Computed values

Calculations on a Ti substitutional on Hf (6-fold site) in Ti2Ni-type Hf2Rh (1 of 16 replaced) with MACE-MPA-0 (machine-learned potential) yield a substitution energy of -0.08 eV.

Calculations on a Sb substitutional on As in ordered AlP0.5As0.5 (No. 166) (with 12.5% antimony) with DFT-PBEsol yield a density of states within about 0.4 eV of the Fermi level of 0.317 states/eV per atom.